DFT results

1. reaction MoH2Cp2* → MoHCp2* + H* on Si-terminated tetragonal MoSi2(112) precovered with 4.8 I per nm², lateral cell area: 1.65 nm²: rev-vdW-DF2 (remark: the surface itself rearranges; the layer rearranges into a higher form than its reference, and a lower one may exist) length of the breaking Mo-H bond in the transition state 2.23 Å, imaginary frequency of the transition state (magnitude, rigid slab) 726 cm-1, q_ads(TS), net Bader charge 0.27 e, ZPE correction to the forward barrier -0.10 eV
2. the reaction MoH(NH3)Cp2* → Mo(NH3)Cp2* + H* on Mo/N-terminated β-Mo2N(001): rev-vdW-DF2 length of the breaking Mo-H bond in the transition state 2.38 Å, imaginary frequency of the transition state (magnitude, rigid slab) 477 cm-1, q_ads(TS), net Bader charge -1.61 e, ZPE correction to the forward barrier -0.08 eV